Computed values

HSE06 on r²SCAN geometries run on amorphous InGaZnO4 of low density (5.24 g/cm³), Ga atom (bonded to 4 O at 1.81 to 1.90 Å) (the higher in coupling of 2 such), defect-free, quenched sample 4 (remark: such values missed their lab check; a learned potential made the glass; the sign means little, as η is near 1) finished: nuclear quadrupole coupling constant C_Q of ⁷¹Ga = 19.1 MHz